First-principles data

DySe2Tl (space group R-3m, No. 166) by r2SCAN+rVV10 → enthalpy of formation -1.61 eV atom⁻¹
CoPt2 (space group I4/mmm, No. 139) by r2SCAN → enthalpy of formation -0.15 eV atom⁻¹
CaPtSi (space group P213, No. 198) by r2SCAN → enthalpy of formation -1.07 eV atom⁻¹
Fe3Hg (space group P42/mcm, No. 132) by r2SCAN → enthalpy of formation 0.23 eV atom⁻¹
Au38CsY18 (space group P4/mmm, No. 123) by r2SCAN → enthalpy of formation -0.86 eV atom⁻¹
BaO4Tb2 (space group P21/m, No. 11) by r2SCAN → enthalpy of formation -3.57 eV atom⁻¹
B5AsP4 (space group R3m) by HSE06+D3 → enthalpy of formation -0.44 eV atom⁻¹
CdHg3Te4 (space group P-43m, No. 215) by r2SCAN+rVV10 → enthalpy of formation -0.25 eV atom⁻¹
GeS4SeZr2 (space group R3m, No. 160) by r2SCAN → enthalpy of formation -1.39 eV atom⁻¹
Al3Ca (space group P63/mmc, No. 194) by r2SCAN+rVV10 → enthalpy of formation -0.20 eV atom⁻¹
AlGe7 (space group P-43m, No. 215) by r2SCAN → enthalpy of formation 0.06 eV atom⁻¹
BrCd5ClH2S5 (space group Cm, No. 8) by HSE06+D3 → enthalpy of formation -0.69 eV atom⁻¹
Al2GaO6Sc (space group Pna21, No. 33) by r2SCAN → enthalpy of formation -3.11 eV atom⁻¹
O4PbTi (space group I41md, No. 109) by HSE06 → enthalpy of formation -1.89 eV atom⁻¹
Mn9Ag2Al5 (space group P4/mmm) by r2SCAN → enthalpy of formation -0.15 eV atom⁻¹
Ba8Si2Te7 (space group P2/c, No. 13) by r2SCAN+rVV10 → enthalpy of formation -1.77 eV atom⁻¹
In14NbTe14 (space group P-1, No. 2) by r2SCAN+rVV10 → enthalpy of formation -0.33 eV atom⁻¹
BiCaO6SrTa (space group R3, No. 146) by r2SCAN → enthalpy of formation -2.79 eV atom⁻¹
Ca2ErO6Ta (space group R3, No. 146) by r2SCAN → enthalpy of formation -3.49 eV atom⁻¹
KSb2Sn2 (space group R-3m, No. 166) by r2SCAN → enthalpy of formation -0.26 eV atom⁻¹
CeNi3 (space group P63/mmc, No. 194) by r2SCAN+rVV10 → enthalpy of formation -0.24 eV atom⁻¹
Cu2O4W (space group C2/c, No. 15) by r2SCAN → enthalpy of formation -1.51 eV atom⁻¹
GeMn2O6 (space group Cmmm, No. 65) by r2SCAN → enthalpy of formation -1.94 eV atom⁻¹
PtRuSn2 (space group P-3m1, No. 164) by r2SCAN → enthalpy of formation -0.29 eV atom⁻¹
B6P (space group R-3m, No. 166) by r2SCAN → enthalpy of formation -0.33 eV atom⁻¹ [observed: formation enthalpy -129.7 kJ/mol (298 K, from white phosphorus; uncertainty up to 25 kcal/mol; assumed Debye temperature used, vapour equilibrium)]
La4IrCu2Si3HCl (space group P3m1) by r2SCAN → enthalpy of formation -1.00 eV atom⁻¹
Au2Cr3Si6 (space group Immm, No. 71) by r2SCAN → enthalpy of formation -0.17 eV atom⁻¹
GaMgNi2 (space group Fm-3m, No. 225) by r2SCAN → enthalpy of formation -0.30 eV atom⁻¹
CaCo3O6 (space group Cmcm, No. 63) by r2SCAN → enthalpy of formation -1.74 eV atom⁻¹
CaCd2MgS4 (space group Pc, No. 7) by r2SCAN+rVV10 → enthalpy of formation -1.33 eV atom⁻¹
Nb2PbS4Sn (space group P-3m1, No. 164) by r2SCAN+rVV10 → enthalpy of formation -1.04 eV atom⁻¹
SiTc3 (space group Immm, No. 71) by r2SCAN → enthalpy of formation -0.29 eV atom⁻¹